Simulation summary

r²SCAN+rVV10 gives the band of the antisymmetric deformation of CH3 bonded to Si (6 modes per cell) at the reacting site after the step N-H* + SiMe3(NMe2) → N-SiMe3* + HNMe2 on α-cristobalite SiO2(101) with 4.9 NH2 per nm² (1.6 nm² cell) (remark: such values missed their lab check in r2SCAN+rVV10; one of several forms of this termination; the product may have lower forms) an ω_harm (lowest mode of the band) of 1432 cm⁻¹ and a harmonic wave number of the uppermost mode in the band of 1457 cm⁻¹.
r²SCAN+rVV10 predicts that the band of the bend of SiH bonded to three Si (mixed with the Si-N stretch of NH2 bonded to Si; 7 modes per cell) at the reacting site after the step N-H* + HfCl4 → N-HfCl3* + HCl on dimerized Si(100)-(2×1) slab with one Si–NH₂ and one Si–H bond per dimer (all Si–NH₂ on the same side of the row) (1.2 nm² supercell) (remark: the product may have lower forms; less sure, as it couples to atoms that were held) has an ω_harm (lowest mode of the band) of 596 cm⁻¹ and a harmonic wave number of the uppermost mode in the band of 655 cm⁻¹.